Zr4CuSe4S4 (No. 119), substitutional P impurity at the S site, substituted fraction x = 1/8 by HSE06 -> density of electronic states g(E) within roughly 0.4 eV on either side of the Fermi level 0.198 states/eV per atom
RuNi2Al3 (No. 164), neutral Al-on-Ru antisite defect, 36 atoms/cell by MS-PBEl -> density of electronic states g(E) within roughly 0.4 eV on either side of the Fermi level 0.453 states/eV per atom
Ti5Ga2Sn (No. 69), substitutional Sb impurity at the Sn site, substituted fraction x = 1/4 by r2SCAN+SOC -> density of electronic states g(E) within roughly 0.4 eV on either side of the Fermi level 1.159 states/eV per atom
famatinite Cu3SbS4, substitutional Ni impurity at the Cu site (site 1 of 2), substituted fraction x = 1/12 by r2SCAN+rVV10 -> density of electronic states g(E) within roughly 0.4 eV on either side of the Fermi level 0.326 states/eV per atom
hexagonal palladium monotelluride, substitutional Mg impurity at the Pd site, substituted fraction x = 1/16 by PBEsol -> density of electronic states g(E) within roughly 0.4 eV on either side of the Fermi level 0.500 states/eV per atom
SrMo6Se8 (R-3) by HSE06 -> density of electronic states g(E) within roughly 0.4 eV on either side of the Fermi level 0.309 states/eV per atom
La4SnSb2 (No. 122), substitutional Ga impurity at the Sn site, substituted fraction x = 1/4 by r2SCAN+SOC -> density of electronic states g(E) within roughly 0.4 eV on either side of the Fermi level 0.850 states/eV per atom
MnWN2 (No. 194) by r2SCAN -> density of electronic states g(E) within roughly 0.4 eV on either side of the Fermi level 0.200 states/eV per atom, degree of spin polarisation around EF -9.00 %, highest spin moment of any atom 4.242 μB
FeCoNi6 (No. 63) by HISS (remark: doubtful: the run may have ended in a false, metastable or unconverged electronic or spin state) -> density of electronic states g(E) within roughly 0.4 eV on either side of the Fermi level 0.214 states/eV per atom, degree of spin polarisation around EF -8.56 %
D022 niobium trialuminide (No. 139), substitutional Hg impurity at the Al site (site 2 of 2), substituted fraction x = 1/27 by r2SCAN -> density of electronic states g(E) within roughly 0.4 eV on either side of the Fermi level 0.209 states/eV per atom
BaGaP2O8 (No. 12), substitutional Si impurity at the P site, substituted fraction x = 1/6 by HSE12s -> density of electronic states g(E) within roughly 0.4 eV on either side of the Fermi level 0.483 states/eV per atom
Sc2NiAl8 (No. 123), substitutional Ti impurity at the Sc site, substituted fraction x = 1/8 by PBEsol -> density of electronic states g(E) within roughly 0.4 eV on either side of the Fermi level 0.341 states/eV per atom
Ga5Al7 (No. 12), neutral Ga vacancy (next to 10 Al and 2 Ga), 36 atoms/cell by HSE06 -> density of electronic states g(E) within roughly 0.4 eV on either side of the Fermi level 0.355 states/eV per atom
Ba4Mg3ZnGe4 (No. 44) by r2SCAN+D3(BJ)-ATM -> density of electronic states g(E) within roughly 0.4 eV on either side of the Fermi level 0.190 states/eV per atom
φ-AgIn2 (I4/mcm), Li substituting for In, 1 in 16 by PBEsol -> density of electronic states g(E) within roughly 0.4 eV on either side of the Fermi level 0.378 states/eV per atom
Mg3PtGa3Ge2 (No. 189), substitutional As impurity at the Ge site, with 8.33% arsenic by HSE06 (remark: doubtful) -> density of electronic states g(E) within roughly 0.4 eV on either side of the Fermi level 0.164 states/eV per atom
La2Mo2O7 (No. 141), substitutional N impurity at the O site (next to 4 La), substituted fraction x = 1/28 by PBEsol -> density of electronic states g(E) within roughly 0.4 eV on either side of the Fermi level 0.345 states/eV per atom, degree of spin polarisation around EF 76.38 %, total spin magnetic moment of the cell 14.98 μB, highest spin moment of any atom 1.187 μB
Mg14InSn (No. 123), substitutional Cd impurity at the Mg site (site 2 of 5), substituted fraction x = 1/28 by r2SCAN -> density of electronic states g(E) within roughly 0.4 eV on either side of the Fermi level 0.373 states/eV per atom
PtTa2Te3Se3 (Cm) by r2SCAN -> density of electronic states g(E) within roughly 0.4 eV on either side of the Fermi level 0.216 states/eV per atom
Y3PdAl5 (No. 157), neutral Al vacancy (6-fold site), 27 atoms/cell by PBEsol -> density of electronic states g(E) within roughly 0.4 eV on either side of the Fermi level 0.439 states/eV per atom
FeZnSn2O6 (R3), Ga substituting for Fe, 1 in 4 by LDA -> density of electronic states g(E) within roughly 0.4 eV on either side of the Fermi level 0.324 states/eV per atom, degree of spin polarisation around EF -89.98 %, total spin magnetic moment of the cell 11.84 μB, highest spin moment of any atom 3.576 μB
La2Pt3InGe4 (P-4m2), neutral La-on-Pt antisite (4-fold site), 30-atom cell by r2SCAN -> density of electronic states g(E) within roughly 0.4 eV on either side of the Fermi level 0.372 states/eV per atom
CaCo2SiP (No. 107), neutral Si vacancy, 25 atoms/cell by vdW-DF-cx -> density of electronic states g(E) within roughly 0.4 eV on either side of the Fermi level 0.610 states/eV per atom
CaPd2O4 (No. 88) by SOGGA -> density of electronic states g(E) within roughly 0.4 eV on either side of the Fermi level 0.704 states/eV per atom